Calculated properties

Al6CuIr in No. 123 / PBEsol+SOC / DOS within ~0.2 eV of EF: 0.372 states/eV per atom
PtRu2 in No. 139 / HISS / DOS within ~0.2 eV of EF: 0.605 states/eV per atom / Fermi-surface average of vF: 7.461 10⁵ m/s
TiNi2Al3 in P-3m1 / WC / DOS within ~0.2 eV of EF: 0.536 states/eV per atom
Mg2Rh in No. 15 / mBEEF / DOS within ~0.2 eV of EF: 0.434 states/eV per atom
W in Pm-3n / HSE06 hybrid DFT (remark: doubtful) / DOS within ~0.2 eV of EF: 0.216 states/eV per atom
AlC2Mo4Ti in No. 187, in the unit cell of TiNb4AlC2 / TM / DOS within ~0.2 eV of EF: 0.716 states/eV per atom
PtTa2Ti3 in No. 166 / r2SCAN meta-GGA / DOS within ~0.2 eV of EF: 0.544 states/eV per atom
Ir2LaZn2 in No. 139 / HISS+SOC / DOS within ~0.2 eV of EF: 0.331 states/eV per atom
Ir2TaZr5 in No. 115 / DFT-LDA / DOS within ~0.2 eV of EF: 1.121 states/eV per atom
Ba2NaSr in No. 35, in the unit cell of Ba2SrCa / r²SCAN+SOC / DOS within ~0.2 eV of EF: 1.074 states/eV per atom
TiHfSSe3 in P3m1, at 1.5 GPa / LDA (VWN) / DOS within ~0.2 eV of EF: 0.196 states/eV per atom
AlGe2InLa in No. 156 / rVV10+U+SOC / DOS within ~0.2 eV of EF: 0.388 states/eV per atom
InAlGe2 in P4/mmm, on the lattice of InAlSn2 / r2SCAN meta-GGA / DOS within ~0.2 eV of EF: 0.419 states/eV per atom / Fermi-surface average of vF: 9.634 10⁵ m/s
LaCuP2 in I-4m2 / DFT (PBEsol) / DOS within ~0.2 eV of EF: 0.219 states/eV per atom / Fermi-surface average of vF: 5.043 10⁵ m/s / shear modulus (VRH average): 68.31 GPa / polycrystalline Young's modulus (Hill): 167.4 GPa / c11: 184.0 GPa / c12: 82.53 GPa
NNbTi in No. 157 / optB88-vdW / DOS within ~0.2 eV of EF: 0.478 states/eV per atom
FeLa2MnO6 in No. 148 / r²SCAN+rVV10 / DOS within ~0.2 eV of EF: 0.170 states/eV per atom / spin polarisation in the vicinity of the Fermi level: -80.60 % / maximum site-projected spin moment: 3.444 μB
WNbS2Se2 in R3m / r2SCAN meta-GGA / DOS within ~0.2 eV of EF: 0.462 states/eV per atom
AgAu2Cu in No. 123 / DFT (PBEsol) / DOS within ~0.2 eV of EF: 0.289 states/eV per atom / Fermi-surface average of vF: 10.55 10⁵ m/s / shear modulus (VRH average): 33.95 GPa / polycrystalline Young's modulus (Hill): 95.02 GPa / c11: 189.9 GPa / c12: 130.3 GPa
MoNb2W in No. 35 / SCAN / DOS within ~0.2 eV of EF: 0.631 states/eV per atom / Fermi-surface average of vF: 6.336 10⁵ m/s
Mg2HfZrCu4 in P4/mmm / HSE06 hybrid DFT / DOS within ~0.2 eV of EF: 0.331 states/eV per atom
CuSnY in No. 129 / r²SCAN-L / DOS within ~0.2 eV of EF: 0.299 states/eV per atom
W2Ti in Cmcm / r2SCAN meta-GGA / DOS within ~0.2 eV of EF: 0.827 states/eV per atom
Mg5Sr in No. 191 / AM05 / DOS within ~0.2 eV of EF: 0.577 states/eV per atom
NbTaW4 in No. 164 / r2SCAN meta-GGA / DOS within ~0.2 eV of EF: 0.427 states/eV per atom / Drude plasma energy ħω_p averaged over directions: 7.171 eV / intraband plasma energy for polarisation parallel to the basal plane: 7.220 eV / unscreened plasma frequency along c: 7.072 eV / orientation-averaged ρλ product: 8.972 10⁻¹⁶ Ω m² / (ρλ)_ab: 8.947 10⁻¹⁶ Ω m²